First-principles data

CrB-type yttrium monosilicide, after r2SCAN structural relaxation, unit cell with c < a < b
functional: r²SCAN+SOC
mean Fermi velocity: 5.19 ×10⁵ m/s

V_O in amorphous In-Zn-O (In:Zn = 5:1 at. ratio)
functional: hybrid DFT (HSE06)
remark: a learned potential made the glass; not checked against measurements
standard deviation over samples of the long-range migration barrier from the deepest site (charge +2): 0.20 eV

NiSi(010) (bare, space group Pnma, shortest axis b), MoCl5 adsorbed, A = 1.13 nm² per cell
functional: r²SCAN+rVV10
remark: the slab has a lower form
shortest distance from the molecule's Mo to the surface's Si: 2.54 Å
shortest distance from the molecule's Cl to the surface's Si: 2.21 Å
shortest distance from the molecule's Cl to the surface's Ni: 2.26 Å
elongation of the molecule's most stretched Mo-Cl bond on adsorption: 19 %
net Bader charge of the adsorbed molecule: -1.59 e

an extra Ru atom in amorphous Si4O5N2, charge 0, mean over cells' lowest sites
functional: r²SCAN+rVV10 on r²SCAN geometries
remark: not checked against measurements; a learned potential made the glass
solution energy (against bulk Ru): 2.92 eV
solution energy (against a free Ru atom): -3.75 eV

amorphous SiC:H with a hydrogen content of 42 at.% (simulation cell Si40C44H60), reaction Si-Si + HF → Si-F + H-Si of one molecule with one Si-Si bond, at one 2.4 Å bond picked as typical, with the attacked Si bonded to 1 H, 1 C and 2 Si, and the leaving Si to 3 C and 1 Si at angles of 89°, 111° and 119° to the bond, at the transition state
functional: r²SCAN+rVV10
remark: the glass is a bond-switching model; other bonds change too; the highest of 2 saddles
Bader charge of the attacked Si: 1.51 e
Bader charge of the leaving Si: 2.52 e
Bader charge of the molecule's F: -0.75 e
Bader charge of the transferred H: -0.34 e

alpha-quartz SiO2 [P3221], Ge on Si's site next to interstitial O, charge -1, spin 1/2, about C1 symmetry, nucleus: Ge with 5 O at 1.76 to 1.91 Å, part of the defect, 1.91 Å from the atom with the most spin
functional: hybrid DFT (HSE06)
remark: the isotropic part lacks core polarization
principal ⁷³Ge hyperfine value (smallest in size): 37.8 MHz
principal ⁷³Ge hyperfine value (middle in size): 39.5 MHz
principal ⁷³Ge hyperfine value (largest in size): 42.3 MHz

initially bare NiAl(110), after adsorbing 1.1 O per nm², 0.92 nm² cell
functional: r²SCAN+rVV10
remark: from a provisional projection
mean ICOHP of the intact back bonds to Al before the modification (surface Ni bonded to 1 O of the added atoms): -1.56 eV
mean ICOHP of the intact back bonds to Al after the modification (surface Ni bonded to 1 O of the added atoms): -1.31 eV

gas-phase reaction e + RuH2(CO)3 → RuH(CO)3 + H⁺ + 2e
functional: CCSD(T)//ωB97X-D3(BJ)
remark: not checked against measurements
thermochemical threshold energy at 0 K: 16.61 eV

isolated ZnO(10-10) slab of 6 cation planes built from the P6_3mc wurtzite phase, 2×1 slab model with a 34 Å² cross section, 1 H2O added to each of its two faces
functional: r²SCAN+rVV10
remark: not checked against measurements; sensitive to the arrangement of H; the k-mesh can miss a band edge
electron affinity (from the bulk band edge, mean of both faces): 4.72 eV

Cl substituting for Sc at the coincidence interface of Al3Sc(111) with two sheets of graphene, one solute atom per 0.87 nm², matched at 3:16 surface cells, rotated by 30°, graphene strained by 1.8% and 1.8%
functional: r²SCAN+rVV10
remark: the same calculation in r2SCAN missed its lab check; an idealized interface, with no sites tried inside the graphene
Rice-Wang change in the work of separation per solute atom (negative if embrittling) (solute on the Al3Sc fracture surface): -0.46 eV
change in the work of separation per area (solute on the Al3Sc fracture surface): -0.09 J/m²

180° polarization domain wall on (11-20) in wurtzite-structure CuBr, armchair inversion domain boundary, -3% biaxial strain perpendicular to the c axis
functional: r²SCAN+rVV10
remark: not checked against measurements
change in polarization across the wall: 69.3 μC/cm²

beta-silicon nitride, interstitial silicon (Si(i)), spin state with total moment 1 μB for defect charge +3 and 0 μB for defect charge +2, metastable form of the defect at charge +2
functional: hybrid DFT (HSE06)
mass-weighted displacement ΔQ between the charge states (+3/+2): 1.94 amu^½ Å
largest displacement of an atom between the charge states (+3/+2): 0.28 Å

single gas-phase pair of neutral B and Bi atoms, lowest-lying state found, measured from the free-atom dissociation limit
functional: scalar-relativistic PBE0
remark: not checked against measurements; lacks spin-orbit coupling, which matters here
interaction energy (0.8 Å apart): 146.1 eV
interaction energy (0.9 Å apart): 91.49 eV
interaction energy (1 Å apart): 58.40 eV
interaction energy (1.1 Å apart): 37.51 eV
interaction energy (1.2 Å apart): 23.86 eV
interaction energy (1.3 Å apart): 14.74 eV

the aqueous cleavage of the Si-O bond of Si(OSiH3)3-OH (a cluster model of SiO2) by HF, 3 further explicit waters, etchant at 1 mol/L, associative path
functional: ωB97M-V/C-PCM//B3LYP-D4
remark: this method missed its lab check
Gibbs energy of the product complex relative to the separated reactants (25 °C): 13.8 kJ/mol

O vacancy with added N near the amorphous Al2O3/amorphous InGaZn4O7 interface, a-InGaZn4O7 side of interface 1, d = 6.4 Å
functional: DFT (r2SCAN)
remark: one site in one model; a lower structure may be missing; not checked against measurements
passivation reaction energy (negative if exothermic) exchanging atoms with N2 molecules (Fermi level at mid-gap of amorphous InGaZn4O7): 1.92 eV
passivation reaction energy (negative if exothermic) from NH3, releasing 3/2 H2 (Fermi level at mid-gap of amorphous InGaZn4O7): 2.91 eV

boron arsenide [F-43m], perfect 60° dislocation, Burgers vector 1/2⟨110⟩, line along ⟨110⟩, glide plane (111), core structure: glide set, with a 5/7 ring and a single period, dipole array with cores 17 Å apart
functional: DFT (r2SCAN)
remark: not checked against measurements; the cell has little or no gap, so it may not be converged
shortest B-As bond (at the B core): 1.98 Å
longest B-As bond (at the B core): 2.27 Å
B-B bond length (at the B core): 1.67 Å

4H-silicon carbide, substitutional indium impurity at the silicon site (In(Si)), 4H polytype, charge 0, spin 1/2, on the hexagonal site of Si, about C1 symmetry, nucleus: In with 4 C at 2.10 to 2.18 Å, part of the defect, 2.18 Å from the atom with the most spin
functional: PBEsol on HSE06 geometries
remark: the isotropic part lacks core polarization
isotropic ¹¹⁵In hyperfine coupling a: -93.8 MHz
axial ¹¹⁵In hyperfine coupling b (A∥ = a + 2b): 43.9 MHz

O vacancy with added H near the amorphous SiO2/amorphous InGaZnO4 interface, a-SiO2 side of interface 1, d = 5.6 Å
functional: TASK
remark: one site in one model; the passivant doesn't stay bonded at the defect; an unsure charge correction; its depth differs with its charge; the same calculation in HSE06 missed its lab check
transition level above valence band of amorphous InGaZnO4 (+3/+1): 1.14 eV

w-aluminum nitride, carbon–vacancy pair moving on the nitrogen sublattice, path: the lowest for long-range travel within one plane, charge 0
functional: DFT (r2SCAN)
remark: a rival form or path lies close; a doubtful electronic state; not checked against measurements
migration barrier at a hydrostatic volume change of -1.5%: 5.081 eV
migration barrier at a hydrostatic volume change of +1.5%: 4.886 eV
migration barrier at -2% biaxial strain in the (001) plane: 4.997 eV
migration barrier at +2% biaxial strain in the (001) plane: 4.858 eV
migration barrier at -1% strain under uniaxial stress along [100] in the most favourable orientation: 4.965 eV
migration barrier at +1% strain under uniaxial stress along [100] in the most favourable orientation: 4.949 eV

the gas-phase dissociative ionization e⁻ + NbH3 → NbH2⁺ (rearranged) + H + 2 e⁻
functional: r²SCAN-D4//ωB97X-D3(BJ)
remark: not checked against measurements; a structure keeps a stray imaginary mode
thermochemical threshold energy at 0 K: 9.85 eV

amorphous mixed oxide of indium, gallium and zinc in the atomic proportions 2:3:1, Ga atom (bonded to 5 O; 3.50 Å from the defect) (the higher in shift of 2 such) at an O vacancy (charge 0; the missing O was bonded to 1 In and 2 Ga; nearest metals Ga at 1.5 Å, Ga at 1.5 Å, In at 2.3 Å, Ga at 2.7 Å and Ga at 3.5 Å)
functional: DFT (r2SCAN)
remark: not checked against measurements; a learned potential made the glass; with the core hole its sign may differ
initial-state Ga 1s binding-energy shift (relative to its element's mean in the defect-free film): 0.05 eV
initial-state Ga 1s binding-energy shift (relative to the same atom without the defect): -0.07 eV

dimolybdenum nitride [I41/amd], diffusion of interstitial tantalum
functional: DFT (r2SCAN)
Bader charge of Ta (at the transition state): 0.92 e
magnetic moment of Ta (at the transition state): 0.0 μB
relaxation volume (at the transition state): 22.5 Å³
shortest Ta-N distance (at the transition state): 2.18 Å
shortest Ta-Mo distance (at the transition state): 2.29 Å

reaction NH3* + F* → NH2* + HF* on the Cu(111) surface
functional: harmonic transition-state theory on rev-vdW-DF2
remark: this method missed its lab check on barriers
log10 of the forward rate constant in s⁻¹ (200 °C, per site at unit coverages): 5.5
log10 of the forward rate constant in s⁻¹ (300 °C, per site at unit coverages): 6.7
log10 of the forward rate constant in s⁻¹ (400 °C, per site at unit coverages): 7.5
log10 of the backward rate constant in s⁻¹ (300 °C, per site at unit coverages): 12.0

tungsten disilicide, (2 2 -1) surface, C11b structure, unreconstructed, vicinal to (110), third lowest-energy edge termination in PBEsol at midway chemical potentials, whose least coordinated atom is W with 5 neighbours, with 1 fewer Si atom per period than the crystal and its terraces would have
functional: DFT-PBEsol
remark: not checked against measurements
surface energy (chemical potentials midway between the pure elements' limits): 2.95 J/m²